HISS predicts that a neutral missing Fe atom (site 2 of 2) in FeZnPO5 in No. 2 (32 atoms/cell) has a calculated maximum gap around the Fermi energy of 2.248 eV, a calculated highest occupied to lowest unoccupied eigenvalue gap of 2.248 eV, a net spin magnetisation per cell of 4 μB and a maximum local spin moment of 3.565 μB. PBEsol+D3 predicts that Mg2SbAsSe6 in No. 146 has a formation enthalpy of -0.5 eV per atom. HSE06 predicts that a GeSi3C(11-20) slab in No. 166 (slab thickness = 3.6 Å) (remark: doubtful: it includes the strain energy of another functional's geometry) has a γ_surf of 0.9 J/m2. HSE06 gives a neutral missing Al atom (site 1 of 2) in Al4ScN5 in No. 119 (50 atoms/cell) an average nearest-neighbor outward relaxation at the defect site of 0.335 Å and a largest displacement magnitude among host-lattice atoms of 0.367 Å. optB88-vdW predicts that Ga2In2N3As in No. 156 has a density of electronic states g(E) within roughly 0.4 eV on either side of the Fermi level of 0.074 states/eV per atom. HSE06+D3(BJ) predicts that Sn2S3Te in No. 156 has a density of electronic states g(E) within roughly 0.4 eV on either side of the Fermi level of 0.146 states/eV per atom. PBEsol gives TiHf3S8 in No. 166 a Hill shear modulus of 31.00 GPa, an E_Hill of 76.10 GPa, a highest Γ-point phonon frequency of the simulation cell of 336.0 cm^-1, a TiS2–HfS2 mixing energy (Fd-3m endmembers as reference) of 9.657 meV/atom, an isotropic Poisson ratio (VRH) of 0.228 and a longitudinal acoustic velocity (polycrystalline average) of 4.014 km s⁻¹. r²SCAN+rVV10 predicts that a VMnInF6(11-20) slab in No. 149 (slab thickness = 11.0 Å) has a net magnetic moment μ of 0.8 Bohr magnetons per atom. HSE06 predicts that Br substituting for Cl (next to 1 Na and 1 Sc) in NaScIn2Cl6 in R3 (1 in 18) (remark: doubtful: it includes the strain energy of another functional's geometry) has a substitution energy of 0.4 eV. MS-PBEl predicts that a substitutional Bi impurity at the Hf site (site 3 of 3) in Hf5N2 in No. 2 (substitution level 1/20) (remark: doubtful: it includes the strain energy of another functional's geometry) has a substitution energy of 3.5 eV. r2SCAN predicts that Zn7AlS5Te3 in No. 1 (middle dopant pair) (remark: doubtful: the reference from which the result counts may be unsound) has an energy of the pair relative to the two isolated defects of -0.037 eV. PET-OMat-S (machine-learned potential) predicts that a substitutional Sb impurity at the Ta site in TaTi2ZrN4 in No. 10 (substitution level 1/4) has a substitution energy of 5.4 eV. HSE06 gives Pb substituting for Mg (12-fold site) in SrMg6Zn4 in P-6m2 (1 in 18) a substitution energy of 0.0 eV. MS1 predicts that neutral Li in an interstitial position in ZrPbTl2S4 in No. 15 (32-atom host supercell, chemical potentials taken from the elemental phases) (remark: doubtful: it includes the strain energy of another functional's geometry) has an E_f of 0.1 eV. HSE06 predicts that the (10-10) surface of CoSn8 in P-62m (20.8 Å film) (remark: doubtful: it includes the strain energy of another functional's geometry) has a γ_surf of 0.3 J/m2. r2SCAN gives Pb substituting for In (next to 9 In) in CoIn8 in P31m (1 in 24) a cell length a of 7.790 Å, a lattice parameter c of 4.049 Å, an average distance from the dopant site to its 9 nearest neighbors of 3.235 Å and a change in average atomic volume of 1.109 %. LDA predicts that Cu2Sr2SbAs in No. 74 (remark: doubtful: it includes the strain energy of another functional's geometry) has a formation enthalpy of -0.7 eV per atom. HLE16 gives CdMg4Te5 in No. 160 an electron effective mass m* of 0.27 mₑ. PBEsol+DMFT predicts that V3Se2S2 in No. 8 has a maximum dynamically screened moment of a d shell in the paramagnetic state of 2.283 μB and a highest instantaneous on-site magnetic moment of the d electrons of 2.643 μB. r2SCAN gives a Zn2MgSSe2(100) slab in No. 44 (slab thickness = 9.9 Å) a conduction band minimum below the vacuum level of 3.4 eV. LDA gives a sheet of SnGeBi4Te8 in P2/m (2 layers) a conduction band minimum below the vacuum level of 4.6 eV. LDA gives Hf substituting for Ti in Ti4Cu3O12 in Im-3 (1 in 8) a density of electronic states g(E) within roughly 0.4 eV on either side of the Fermi level of 0.300 states/eV per atom. r2SCAN gives a (110) thin film of PtCo2 (~7 Å slab cut parallel to {100} of the cubic parent structure, with Rh occupying the outermost Co sites) a calculated E_g of 0.0 eV. HSE06 gives a NbTaTi2O8(010) slab in No. 71 (slab thickness = 9.9 Å) a density of electronic states g(E) within roughly 0.2 eV on either side of the Fermi level of 0.085 states/eV per atom, a spin polarization near the Fermi level of 99.98 % and a maximum local spin moment of 0.756 μB.